Computed values

orthorhombic WPt (Amm2), Co substituting for Pt (Co_Pt) (next to 4 Pt and 8 W), 1 in 18 by r2SCAN -> substitution energy 1.09 eV
trigonal CdZn3S2Te2 (P3m1), (11-20) face, 8.3 Å film by r2SCAN+SOC -> calculated minimum direct band gap 2.003 eV